First-principles data

OZn, technetium replacing zinc, charge +3, spin 1, about C3v symmetry, nucleus: O with 4 Zn at 1.93 to 1.99 Å, 3.98 Å from the atom with the most spin, mean of 6 alike by PBEsol on HSE06 geometries => isotropic part of the ¹⁷O hyperfine tensor -2.12 MHz, anisotropic part b of the ¹⁷O hyperfine interaction (A∥ = a_iso + 2b) -0.51 MHz, ¹⁷O quadrupolar coupling constant C_Q -0.33 MHz, site spin magnetisation (Voronoi-cell integration) 0.006 electrons
hydroxylated α-Al2O3(0001), with 15.3 bridging OH per nm², C atom (in a molecule with no bond to the surface; bonded to H, 2 C and Ru; one of 5 alike) of intact adsorbed (2,4-dimethylpentadienyl)(ethylcyclopentadienyl)ruthenium, coverage 0.73 per nm² by r2SCAN ΔSCF on r2SCAN+rVV10 geometries (remark: its lab check passed, but had no case like this) => C 1s core ionization energy (relative to the vacuum level of the surface with no adsorbate, calibrated using one experimental peak) 289.01 eV
clean (110) face of TiO2 in the rutile structure, C atom (in C5H7O2; bonded to 3 H and C; one of 2 alike) of reacted acetylacetone (enol) (split into C5H7O2 (on Ti) and H (on O)), surface concentration Γ = 0.87 nm⁻² by PBEsol ΔSCF on r2SCAN+rVV10 geometries (remark: not checked against measurements; other products may be lower) => C 1s binding energy shift referenced to gas-phase 2,4-pentanedione (C bonded to 3 H and C), mean over 2 such atoms -0.24 eV
Pt [Fm-3m], Ar at a vacancy trap site, Ar coordinated by 12 Pt by PBEsol on rescaled r2SCAN geometries (remark: not checked against measurements; run without spin, though r2SCAN would give the crystal moments; the small cell strains the interstitial, raising its energy) => binding energy of interstitial argon to the vacancy excluding ZPE (positive for attraction) 6.24 eV, energy released when the vacancy captures an interstitial Ar atom (positive if exothermic, with r²SCAN zero-point correction) 6.23 eV
amorphous In-Ga-Zn oxide (In:Ga:Zn = 10:1:1), O atom (bonded to 2 In and 1 Ga; 2.68 Å from the defect) at interstitial H (charge -1; as H on metal; nearest metals In at 1.8 Å, Zn at 2.7 Å, In at 2.9 Å, In at 3.3 Å and Ga at 3.3 Å) by HSE06 on r2SCAN geometries (remark: such values missed their lab check; a learned potential made the glass; the structure isn't a minimum in HSE06; usually not the lowest form at this charge) => C_Q(¹⁷O) 3.77 MHz
4H-SiC [P63mc], Mg on Si's site next to interstitial C, on the quasi-cubic site of Si, net spin 1 μB at charge +1 and 0 μB at charge 0, in a metastable form at charge +1 by DD-r2SCAN (remark: such barriers missed their lab check, and real ones can be far lower) => activation barrier for capture of a hole at charge 0, Marcus model 0.00 eV
Ca/Hf co-substituted wurtzite GaN with cation-site fractions of 8.33% Ca and 8.33% Hf, uniform switching path through layered-hexagonal, (0001) film, ε_biax = -2%, one quasirandom Ga40Ca4Hf4N48 cell by LDA (remark: the same calculation in r2SCAN+rVV10 missed its lab check; real films switch at far lower fields) => ideal coercive field from the steepest point of the switching energy profile, forward 44.9 MV/cm, E_c (intrinsic, max. path slope, backward) 41.3 MV/cm
wurtzite GaN [P63mc], Fe on Ga's site next to a vacancy of N, net spin 5 μB at charge +3 and 4 μB at charge +2, in a metastable form at charge +2 by r2SCAN + one-dimensional multiphonon theory with HSE06 coupling (remark: one charge would lose its carrier to a band; from an extrapolated curve; other routes probably dominate; such values missed their lab check badly, and real capture can be far faster) => σ_n (direct multiphonon, 300 K, q = +3) 3.6e-22 cm²
cobalt on Al sites in the Al3Sc(111) / Ti-terminated TiN(111) coincidence interface, 1 solute per 0.87 nm², 1:4 surface unit cell match, twist angle 0°, TiN strain -3.4% and -3.4% by r2SCAN (remark: not checked against measurements; an idealized interface, with no sites tried inside the TiN) => energy change on moving the solute from a substitutional site in bulk Al3Sc to the most stable segregation site 0.16 eV
acid dissociation [Y(C4H5O6)(H2O)6]²⁺ ⇌ [Y(C4H4O6)(H2O)5]⁺ + H2O + H⁺ in water, ligand, in any protonation state: L-tartrate by PBE0-D3(BJ)/SMD//B3LYP-D4 with no outer waters and a literature proton hydration energy (remark: the same calculation in ωB97M-V/SMD missed its lab check; the method's mean absolute error on like measurements is 4.1 log units) => acid ionization constant (pK_a) at 25 °C 1.5
an intermediate of the gas-phase ligand exchange Ni(acac)2 + Al(CH3)3 → Ni(acac)(CH3) + Al(acac)(CH3)2, triplet, with both the old and the new bonds; acac: acetylacetonate by ωB97M-V//ωB97X-D3(BJ) (remark: not checked against measurements; a ground state's spin is unsure) => relative enthalpy ΔH at 298 K (isolated reactants taken as zero) -119.5 kJ/mol
a-InZnO (In:Zn = 1:1), O atom (bonded to 2 In and 2 Zn; 3.56 Å from the defect) at an O vacancy holding two H (charge 0; as two H on metals; the missing O was bonded to 3 In and 1 Zn; nearest metals Zn at 1.9 Å, In at 2.1 Å, In at 2.2 Å, In at 2.8 Å and In at 3.0 Å) by LAK on r2SCAN geometries (remark: such values missed their lab check; a learned potential made the glass) => C_Q(¹⁷O) 1.98 MHz